[r²SCAN+rVV10] GeS2 (amorphous), reaction Ge-S + H2S → Ge-SH + H-S of one molecule with one Ge-S bond, transition structure for scission of a representative 2.26 Å bond in a 82° Ge–S–Ge bridge, target Ge bound to 4 S, departing S to 2 Ge (remark: a learned potential made the glass): net charge on the attacked Ge by Bader partitioning = 1.37 e, AIM charge on the departing sulfur atom = -0.82 e, Bader effective charge of the S atom originating from the molecule = -0.14 e, Bader charge on the transferred H atom = 0.16 e
[BEEF-vdW on rev-vdW-DF2 geometries] bare (110)-oriented niobium surface, ordered monolayer of the thiol C10H5F17S (R-SH → RS* + ½ H2, R = 1H,1H,2H,2H-perfluorodecyl), areal density 2.61 nm⁻², 1-molecule supercell (remark: not checked against measurements): average reaction energy per adsorbate (uncoated surface and gas as reference, negative = favourable) = -3.21 eV, work function of the unfunctionalized surface = 4.69 eV
[r²SCAN on HSE06 geometries] beta-Ga2O3, Be_Ga-Be_Ga complex, q = -1, S = 1/2, at the Ga site with 4 O neighbors (avg. 1.84 Å) and the Ga site with 4 O neighbors (avg. 1.84 Å), approximately Cs symmetry: total beryllium spin population = -0.02 electrons, total gallium spin population = -0.01 electrons, total oxygen spin population = 1.03 electrons
[DFT (PBEsol)] wurtzite ZnO with 25% Ca on the cation sublattice, (0001) epitaxial film, 0% biaxial strain, alloy modeled by one Zn36Ca12O48 SQS, polarization reversal of 48 formula units along the lowest path found without constraints (remark: not checked against measurements): transition-state energy for polarization switching, relative to the initial polar state = 40.3 meV per formula unit
[DFT (PBEsol)] C diffusion along the Σ13 (431)[-111] symmetric tilt grain boundary in fcc Cu (remark: the same calculation in r2SCAN missed its lab check): activation enthalpy of diffusion in the [-111] direction, including any defect formation enthalpy = 0.91 eV, activation enthalpy of diffusion in the [2-57] direction, including any defect formation enthalpy = 1.18 eV, change in diffusion activation energy from bulk to boundary (direction of lowest activation energy) = -0.29 eV, lowest grain-boundary diffusion activation energy relative to bulk, including the segregation energy = -1.19 eV
[RPBE//r²SCAN+rVV10] clean GaAs(111)A-2×2, neutral Te atom on As's site, 1.66 nm² cell (remark: r2SCAN+rVV10 missed its lab check; may include the trapping of the dopant's carrier): E_seg (layer 6 → layer 2, fourfold site), negative if favorable = -0.26 eV, E_seg, 6th → 2nd atomic layer (3-fold site), negative if favorable = -0.34 eV, energy change on moving the atom from the sixth to the fourth layer = -0.15 eV
[HSE06 hybrid DFT] cubic InAl3P4 (P-43m, No. 215), point defect Li_Al, chemically ordered alloy, elemental reservoirs (Δμi = 0 for all species) (remark: not checked against measurements): midgap formation energy = 1.98 eV, defect charge state q (EF at midgap) = -2 e, formation energy at the VBM for charge state +4 = 2.15 eV, formation energy at the VBM for charge state +2 = 2.52 eV, formation energy at the VBM for charge state 0 = 3.12 eV, formation energy at the VBM for charge state -1 = 3.56 eV
[rev-vdW-DF2] CH2CH2I adsorbed on Rh(111) precovered with 6.0 Cl per nm², 1.01 nm² cell (remark: this method missed its lab check on clean surfaces): E_form (ref. CH4(g), HI(g), H2(g)) = 1.15 eV